DFT results

Formula  Symmetry  Functional  Lowest optical-branch frequency at the BZ center (negative for an imaginary mode) [cm-1]  Mean electronic dielectric constant ε$_{∞}$  Direction-averaged n(0)
triclinic InHHfF$_{6}$  P1  GGA-PBEsol  28.06  2.365  1.538